DFT results

At the r2SCAN+rVV10 level, the (010) surface of ScSeS (space group P-1) shows a surface energy of 0.47 J/m2.
At the r²SCAN level, the (001) surface of Fe2MnAl (space group I4/mmm) shows a surface energy of 2.26 J/m2.
At the r2SCAN+D4 level, the (012) surface of C<sub>2</sub>Te<sub>2</sub>F<sub>6</sub> (space group P2<sub>1</sub>/c) shows a surface energy of 0.09 J/m2.
According to r²SCAN, the (100) surface of Mn<sub>3</sub>Al (space group I4/mmm) has a surface energy of 1.88 J/m2.
At the r²SCAN level, the (101) surface of Ti<sub>4</sub>Ni<sub>4</sub>Si<sub>7</sub> (space group I4/mmm) (ISPIN = 1) shows a surface energy of 1.98 J/m2.
According to r²SCAN, the (201) surface of SrO<sub>2</sub> (space group Immm) has a surface energy of 0.48 J/m2.
At the r²SCAN level, the (10-11) surface of Ti<sub>2</sub>Mn<sub>3</sub>Ge (space group P6<sub>3</sub>/mmc) shows a surface energy of 1.99 J/m2.
At the r2SCAN+U level, the (100) surface of MgMo<sub>2</sub>O<sub>4</sub> (space group Fd-3m) shows a surface energy of 1.68 J/m2.